Compound, Symmetry, System, experiment, Theory, Remark, Result
K7AgO4, Imm2, -, -, GGA-PBEsol, doubtful, hole effective mass (harmonic mean over directions) 3.982 m_e
kyanite (Al2SiO5), -, -, "refractive index = 1.72 (kyanite, natural mineral)", HSE06+BSE, -, BSE refractive index at 589 nm 1.750
Mg3Cd4Se7, R3m, -, -, r²SCAN, -, Debye temperature from elastic constants 207.3 K
T′-type La326, -, +2.4% biaxial strain in the (001) plane, -, r²SCAN, -, strain energy 15.88 meV/atom; mean in-plane stress (negative in compression) 7.725 GPa
Ni2Cu3, Immm, +2% biaxial strain in the (100) plane, -, GGA-PBEsol, -, mean density of states in a window of roughly ±0.2 eV centred on EF 0.990 states/eV per atom; spin polarization near the Fermi level -26.58 %; largest on-site spin moment 0.147 μB; strain energy 9.252 meV/atom; mean in-plane stress (negative in compression) 6.625 GPa
AlSn, P-6m2, -, -, GGA-PBEsol, -, atomic volume 21.9 Å3/atom
C3H5ClN2O, P21/c, -, -, HSE06+D3, -, theoretical smallest valence-to-conduction band gap at the same k-point 5.942 eV; hole effective mass (harmonic mean over directions) 3.318 m_e
Fe4Ni3Mn, Pmmm, -, -, GGA-PBEsol, doubtful, atomic volume 10.7 Å3/atom
BaSrHg2Sb2, P-3m1, at 6 GPa, -, HSE06, -, mean density of states in a window of roughly ±0.2 eV centred on EF 0.256 states/eV per atom
C10H8Cl2CuI2N2, P-1, +1.5% uniaxial strain along [100], -, LDA, -, largest on-site spin moment 0.492 μB
Al4InGaP4As2, Cm, -, -, GGA-PBEsol, -, atomic volume 22.0 Å3/atom
In, Im-3m, -, -, PBEsol+D3(BJ), -, mean density of states in a window of roughly ±0.2 eV centred on EF 0.437 states/eV per atom; average electron speed at the Fermi level 15.81 10⁵ m/s; C11 51.92 GPa; C12 53.90 GPa; C44 17.38 GPa
Mn6CoAl, P4/mmm, -, -, GGA-PBEsol, doubtful, ρ 7.801 g cm⁻³; average nearest-neighbor distance 2.449 Å; cell parameter a 3.551 Å; c-axis length 7.016 Å; d_avg (Mn site to first-shell neighbours) 2.622 Å
vanadium monoselenide, P6_3/mmc, -1.2% biaxial strain in the (10-10) plane, -, r²SCAN, not the ground state; doubtful, strain energy 2.560 meV/atom
vanadyl dichloride, C2/m, -, VOCl2 (Immm): formation enthalpy = -703 kJ/mol (298 K), rev-vdW-DF2, doubtful: it relaxed to a cell whose proportions differ from the given one's by over 8%, formation energy from the elements -1.78 eV atom⁻¹
Cs2NaCrI6, P-3m1, -, -, LDA, -, theoretical bandgap energy 1.03 eV
arsenic(III) sulfide, Pnma, on the lattice of Sb2S3, -, r²SCAN+D3(BJ), -, hole effective mass (harmonic mean over directions) 1.303 m_e
NbTiMoTe6, P3m1, -, -, rev-vdW-DF2, -, mean density of states in a window of roughly ±0.2 eV centred on EF 0.506 states/eV per atom
Ti2Rh2Co2ZnAl, Imma, -, -, LDA, -, mean density of states in a window of roughly ±0.4 eV centred on EF 0.590 states/eV per atom
Cr4CoRh, F-43m, -, -, GGA-PBEsol, -, formation energy from the elements 0.12 eV atom⁻¹
CdZn5Se4Te2, P31m, +0.8% biaxial strain in the (0001) plane, -, PET-MAD-S 1.6+D3(BJ) (machine-learned potential), -, strain energy 1.090 meV/atom; mean in-plane stress (negative in compression) 0.859 GPa
indium monosulfide, Pnnm, +3.38% shear strain between [010] and [100], -, LDA, doubtful: it relaxed to a cell whose proportions differ from the given one's by over 8%, median of the optical transition energies 3.739 eV; strain energy 2.887 meV/atom; shear stress 1.239 GPa
BaGe5, P6/mmm, -, -, r²SCAN, -, formation energy from the elements -0.12 eV atom⁻¹
P3AsS6, P21/m, on the lattice of Sb3AsS6, -, rev-vdW-DF2, doubtful: the gap is so narrow that the bands may be crossed or inverted, theoretical smallest valence-to-conduction band gap at the same k-point 0.349 eV